Calculated properties

crystal, symmetry, case, theory, remark, result
alpha-quartz O₂Si, -, "Zn substituting for Si (Zn_Si), spin magnetic moments of 2 and 1 μB in charge states +2 and +1, respectively", HISS, it has rearranged away from the named sites; the same atoms are lower as another defect; the spin is unsure; such values missed their lab check, vertical emission energy if radiative (electron capture at charge +2) 6.45 eV; vertical photoionization energy (hole release from charge +2) 2.53 eV
zircon (O₄SiZr), -, Na in an interstitial position (Naᵢ), hybrid DFT (HSE06), a lower state may be missing; the carriers may be the host's own; the host's gap may be too narrow; this method missed its lab check, transition level above valence band (+1/0) 5.73 eV; transition level below conduction band (+1/0) 0.72 eV
two-atom system of uncharged He and Ir in free space, -, "lowest-lying state found, taken as positive with the positive pole at Ir", scalar-relativistic r2SCAN, -, dipole moment (0.8 Å apart) 1.15 D; dipole moment (0.9 Å apart) 1.00 D; dipole moment (1 Å apart) 0.83 D; dipole moment (1.1 Å apart) 0.64 D; dipole moment (1.2 Å apart) 0.46 D; dipole moment (1.3 Å apart) 0.29 D
gaseous SiH4, -, -, PBE0-D3(BJ), -, dipole moment 0.00 D; HOMO energy -9.85 eV; theoretical HOMO-LUMO gap 9.75 eV; zero-point energy 81.3 kJ/mol; standard entropy at 298 K 205 J/(mol K); harmonic wavenumber of the strongest infrared band 904 cm-1
tetragonal CaCu₂Si₂, I4/mmm, "(101)-oriented single crystal, current direction [010], completely diffuse boundary scattering at the surfaces", r2SCAN + a Boltzmann size-effect model, not checked against measurements; its bulk resistivity comes from a calculation that missed its lab check, thin-film resistivity at 295 K (5 nm thick) 24.2 μΩ cm; thin-film resistivity at 295 K (10 nm thick) 17.0 μΩ cm; thin-film resistivity at 295 K (20 nm thick) 13.1 μΩ cm
two-atom system of uncharged O and K in free space, -, "energy: CM frame, scattering: classical, potential: repulsive part, state: lowest found", scalar-relativistic Hartree-Fock, not checked against measurements, momentum-transfer cross section (at 100 eV) 2.11 Å²; momentum-transfer cross section (at 300 eV) 1.23 Å²; momentum-transfer cross section (at 1000 eV) 0.549 Å²; momentum-transfer cross section (at 3000 eV) 0.217 Å²
TiSi2, Fddd, "free-standing 1.07 nm thick (001) film, with a the shortest axis and c the longest, 5 atomic layers, with 5.1 O atoms/nm² adsorbed in an ordered layer on the top face, 300 K, current along [100]", RPBE on rescaled r2SCAN geometries, not checked against measurements, ballistic conductance per width (Fermi level shifted by -0.2 eV) 5.95 G₀/nm; ballistic conductance per width (Fermi level shifted by -0.1 eV) 6.27 G₀/nm; ballistic conductance per width (Fermi level shifted by +0.1 eV) 7.13 G₀/nm; ballistic conductance per width (Fermi level shifted by +0.2 eV) 7.88 G₀/nm
4H-SiC, P63mc, "S on Si's site, 4H polytype, charge +2, on the Si site with 4 C at 1.88 to 1.89 Å, atom: C with 1 S at 1.80 Å and 3 Si at 1.95 to 1.96 Å, 1.8 Å from the defect", PBEsol ΔSCF on r2SCAN geometries, such values missed their lab check, core-level C 1s binding-energy shift (relative to the same site in the perfect crystal) 2.20 eV; core-level C 1s binding-energy shift (relative to the mean over C's sites in the perfect crystal) 2.17 eV
beta-N₄Si₃, -, "In substituting for Si (In_Si), 1×10²⁰ cm⁻³ defects in the -3 charge state, In displaced on relaxation into an interstitial–vacancy-like pair, without phonon–carrier scattering", HSE06 (partly with r2SCAN force constants) + T-matrix and Boltzmann transport, the same calculation in r2SCAN missed its lab check on dopants that give free carriers; this method makes the pure crystal's conductivity far too high, mean phonon-defect scattering rate from the mass change alone (2 THz) 1.6 ns⁻¹; mean phonon-defect scattering rate from the mass change alone (3 THz) 15 ns⁻¹; mean phonon-defect scattering rate from the mass change alone (4 THz) 59 ns⁻¹; mean phonon-defect scattering rate from the mass change alone (6 THz) 190 ns⁻¹; mean phonon-defect scattering rate from the mass change alone (8 THz) 90 ns⁻¹; mean phonon-defect scattering rate from the mass change alone (12 THz) 65 ns⁻¹
gas-phase reaction CH2ICHO → CH2CO + HI, -, -, rev-vdW-DF2//PBE0-D3(BJ), not checked against measurements, reaction enthalpy at 298 K 48.8 kJ/mol
interstitial H near the interface of amorphous Al2O3 on amorphous InGa3Zn2O8, -, "1.9 Å into the amorphous Al2O3 from interface 1, bonded to 1 O at charge +1, bonded to 1 Ga at charge -1", DFT (r2SCAN), "one site in one model; the H stays a proton, with its electrons on the stack's own atoms; its depth differs with its charge; the same calculation in HSE06 missed its lab check", effective correlation energy U (charge 0) -0.64 eV
a-InGaZnO (In:Ga:Zn = 3:1:1), -, "In atom (bonded to 5 O; 3.99 Å from the defect) at interstitial H (charge -1; as a hydroxyl; nearest metals Zn at 2.5 Å, Ga at 2.5 Å, Zn at 2.5 Å, In at 2.6 Å and In at 2.8 Å)", HSE06 on r2SCAN geometries, "such values missed their lab check, which had only other elements; a learned potential made the glass; it may ionize in a larger cell; metals trap two of the electrons, and in HSE06 such forms are almost never as stable as charge +1; includes a lasting rearrangement of the glass", quadrupole coupling C_Q of ¹¹⁵In 218 MHz
MgO, -, "Ge substituting for Mg (Ge_Mg), zero net charge", r2SCAN + T-matrix, not checked against measurements, resonant phonon-scattering frequency 4.3 THz
low-density amorphous InGaZnO₄ (4.75 g/cm³), -, "O atom (neighbours Zn at 1.92 Å (which has 4 O), Zn at 1.95 Å (4 O), In at 2.04 Å (2 O); 3.54 Å from the defect) at an O vacancy holding one H (charge 0; as H on metal; the missing O was bonded to 2 In and 1 Ga; nearest metals Ga at 1.8 Å, In at 2.0 Å, In at 3.0 Å, Zn at 3.1 Å and In at 3.8 Å)", DFT (r2SCAN), not checked against measurements; a learned potential made the glass; this form is never the stable one in HSE06, isotropic ¹⁷O hyperfine coupling -59.0 MHz; principal ¹⁷O hyperfine value (smallest in size) -35.0 MHz; principal ¹⁷O hyperfine value (middle in size) -35.0 MHz; principal ¹⁷O hyperfine value (largest in size) -106 MHz
m-HfO₂, -, "Re substituting for Hf (Re_Hf), total magnetic moment 3 μB for q = -2 and 2 μB for q = -3, metastable configuration at q = -3", DD-r2SCAN, "one charge is never the lowest (negative U); the spin is unsure; such barriers missed their lab check, and real ones can be far lower", classical capture barrier from the configuration-coordinate curves (electron capture at charge -2) 0.05 eV; Marcus capture barrier (electron capture at charge -2) 0.05 eV
a-MoO₃ with 4.1 OH/nm² (Mo native oxide model), -, "reaction O-H* + MoCl5 → O-MoCl4* + HCl at a full inhibitor layer of 3-hexyne (bound by hexyne + H* → C6H11*; 2.7 per nm²), 10 Pa gas pressure, 1.46 nm² cell", transition-state theory on HSE06-D3(BJ)//r2SCAN+rVV10, "not checked against measurements; a higher saddle may lie on the way; from a constrained structure, not a true saddle; one patch of a glass that a learned potential made; the products lie above the transition state; with estimated vibrations", Arrhenius activation energy of the reaction from the adsorbed state (400 °C) 0.81 eV; log10 of the rate constant of the reaction from the adsorbed state in s⁻¹ (400 °C) 8.1; log10 of the reaction probability per collision (400 °C) -5.8